According to r2SCAN meta-GGA, P on Cu's site at the intrinsic stacking fault on (111) in Cu (space group Fm-3m) (remark: this method missed its lab check) has a change in the fault energy per 1% of sites (estimated for a dilute random solution) of -11.5 mJ/m².
At the r2SCAN meta-GGA level, Ga_Rh at the (111) CTB in Rh (rhodium) (space group Fm-3m) (remark: this method missed its lab check) shows a change in the fault energy per 1% of sites (estimated for a dilute random solution) of -4.4 mJ/m².
According to r2SCAN meta-GGA, Nb replacing Ru at the I2 fault, (0001) plane, in Ru (ruthenium) (space group P63/mmc) (remark: this method missed its lab check) has a change in the fault energy per 1% of sites (estimated for a dilute random solution) of -13.2 mJ/m².